Simulation summary

formula  space group  functional  remark  bulk modulus B_0 [GPa]
Ga4S3SeTe2  Cm  PET-MAD-S 1.6 (machine-learned potential)  -  29
Ag5Au6Cu  Immm  PET-OMAD-S (machine-learned potential)  -  140
PdAu5InSb  Amm2  GGA-PBEsol  -  140
In5NiY3  P-62m  GGA-PBEsol  -  77
Al3MnSc3Si2  P-62m  SevenNet-0 (machine-learned potential)  not the ground state  104
MnNi2Ga3  P4/mmm  GGA-PBEsol  -  167
Cu3NiTi12  I4/mmm  GGA-PBEsol  -  133
CrMo4  I4/m  PET-OMat-S (machine-learned potential)  -  240